First-principles data

Compound  Space group  Case  Method  Result
Sr₄VMoO₈  C2/m, monoclinic  -  r²SCAN+U and HSE06  optical permittivity ε_opt 5.22; ε_ionic 14.8; index of refraction (n) 2.28; refractive index anisotropy (Δn) 0.473; sub-bandgap reflectance 0.153; electronic polarisability 26.9 Å³ per formula unit
Na₂S₄O₆·2H₂O  C2, monoclinic  -  DFT (r2SCAN)  volumetric elastic modulus 16 GPa
copper sulfate (CuSO₄)  C2/c, monoclinic  300 K  DFT (r2SCAN)  lattice thermal conductivity κL 5.1 W/(m·K); κ_lat without phonon-isotope scattering 5.1 W/(m·K); lattice thermal conductivity at a crystallite size of 100 nm 3.6 W/(m·K); lattice thermal diffusivity 2.4 mm²/s; CV 2.10 MJ/(m³ K); heat-capacity-weighted phonon–phonon linewidth in per cent of frequency 2.6
BaSbO₂Cl  Cmcm, orthorhombic  -  DFT (r2SCAN)  gravimetric heat capacity at constant volume (298 K) 0.332 J g⁻¹ K⁻¹